Calculated properties

formula; space group; system; method; remark; result
tetragonal Ta8Ga2CsTe8; #83; -; r2SCAN; -; total magnetic moment per atom 0.00 μ_B/atom
monoclinic PaTh3C4; #12; -; r²SCAN+rVV10; -; total magnetic moment per atom 0.00 μ_B/atom
La2ReO5; I4/m; -; r²SCAN+rVV10; -; heat of formation -3.11 eV/atom
tetragonal Hf8Si8PS7; #99; -; r²SCAN, for its lowest face; -; "surface energy 0.45 J m-2; WF 4.87 eV"
monoclinic AlCdNaP2; #10; -; r2SCAN; -; volume per atom 21.3 A^3/atom
tetragonal BeFe4WTiSi; #109; (105) surface plane, NSP calculation; r2SCAN; may be polar; E_surf 3.58 J m-2
monoclinic TaHfO3N; #4; -; r2SCAN; -; volume per atom 11.2 A^3/atom
rhombohedral Sn3Cu3Hf3Sb; #161; -; r²SCAN+rVV10; -; "shear modulus G 65 GPa; modulus of elasticity in tension 166 GPa"